1. orthorhombic Sc-Zr-Mg compound ScZr4Mg [#65]: DFT-LDA calculated band gap 0.00 eV
2. trigonal HgAlSI [#156]: SOGGA (remark: doubtful) isotropically averaged refractive index n(λ → ∞) 2.545
3. monoclinic InAlB2N4 [#6], on the lattice of GaAlB2N4: mTASK calculated band gap 3.71 eV
4. Sr2Ru4Si2AsP [Amm2]: optB88-vdW electronic density of states near the Fermi level (within about 0.2 eV) 0.459 states/eV per atom
5. Ca3CdO4 [Pmmm]: GGA-PBEsol (remark: without LO-TO splitting) highest phonon wavenumber at q = 0 (without LO–TO splitting) 454 cm^-1
6. ilmenite LiNbO3, +1% biaxial strain in the (0001) plane: M11-L calculated minimum vertical band gap 4.350 eV; vs experiment: unstrained LiNbO3 (R3c): smallest direct gap 3.8 eV (single crystal, optical absorption)
7. monoclinic Hg2Sn2As3Sb [#5]: GGA-PBEsol atomic volume 29.6 A^3/atom
8. tetragonal lead germanide (PbGe3) [#115]: PET-OMat-S (machine-learned potential) (remark: metallic, and in good metals electrons carry most of the heat; the lattice part leaves out scattering by electrons, so may be too high) lowest optical-branch frequency at the BZ center (negative for an imaginary mode) 42.98 cm^-1, mean phonon thermal conductivity κ_ph at a temperature of 300 K 10.79 W m-1 K-1, lattice contribution to the thermal conductivity normal to the c axis at room temperature 12.00 W m-1 K-1, c-axis κ_lat at room temperature 8.357 W m-1 K-1, mean κ_lat of the monoisotopic crystal at room temperature 11.07 W m-1 K-1
9. InAl2As2Sb [Cm]: r²SCAN hole effective mass (harmonic mean over directions) 0.182 m0, frequency of the highest optical mode at Γ in the computed cell 355.8 cm^-1
10. trigonal platinum iridium nickel silicide (PtIrNi2Si2) [#156]: GGA-PBEsol electronic density of states near the Fermi level (within about 0.2 eV) 0.398 states/eV per atom, Hill-averaged shear modulus G_H 53.52 GPa, polycrystalline Young's modulus (Hill) 146.5 GPa, C11 338.5 GPa, C12 205.2 GPa, C13 157.8 GPa
11. rhombohedral indium cobalt nickel antimonide (In2CoNiSb2) [#160], +1% biaxial strain in the (10-10) plane, other dimensions held: r²SCAN lowest optical-branch frequency at the BZ center (negative for an imaginary mode) 74.77 cm^-1
12. PtPd3Mn4 [I4/mmm], -3.6% uniaxial strain along [100]: HSE magnetic moment 0.00 μB per atom
13. orthorhombic Al4P3Sb [#38]: PET-OMAD-S (machine-learned potential) mean phonon thermal conductivity κ_ph at a temperature of 300 K 27.60 W m-1 K-1, mean κ_lat of the monoisotopic crystal at room temperature 27.93 W m-1 K-1
14. tetragonal cesium potassium magnesium selenide (CsKMgSe2) [#119]: DFT-LDA (remark: without LO-TO splitting) highest phonon wavenumber at q = 0 (without LO–TO splitting) 260 cm^-1
15. tetragonal Ta-Nb-Au compound TaNbAu [#129]: HSE12 calculated band gap 0.00 eV
16. MoS3 [P63]: PBEsol+DMFT largest long-lived d-shell local moment in the paramagnetic state 0.049 μB, maximum instantaneous local moment of a d shell 1.748 μB
17. rhombohedral Li2TlAsBr6 [#148]: PET-OMat-S (machine-learned potential) atomic volume 32.1 A^3/atom
18. trigonal scandium indium yttrium nitride (Sc3In2YN6) [#164]: r2SCAN+rVV10 hole effective mass (harmonic mean over directions) 0.433 m0
19. triclinic Sr2Al2Si2P5N [#1]: r²SCAN average electron effective mass 0.54 m0
20. orthorhombic potassium barium bismuth oxide (KBa2BiO5) [#71], -1% biaxial strain in the (010) plane: HSE06+BSE binding energy E_b of the lowest-energy direct exciton 0.938 eV
21. tetragonal Co-Sn compound CoSn2 [#140]: PBEsol+DMFT largest long-lived d-shell local moment in the paramagnetic state 0.156 μB, maximum instantaneous local moment of a d shell 1.386 μB, ratio of the quasiparticle effective mass to the band mass 1.344
22. RbCsI2O6 [Pm]: vdW-DF3-opt2 atomic volume 19.0 A^3/atom
23. PtCu3 [Cmmm]: optPBE-vdW lowest optical-branch frequency at the BZ center (negative for an imaginary mode) 75.69 cm^-1
24. monoclinic MgBe2SeS2 [#9]: GGA-PBEsol frequency of the highest optical mode at Γ in the computed cell 560.8 cm^-1, mixing energy relative to MgBe2Se3 and MgBe2S3 in the Cc structure 3.427 meV per atom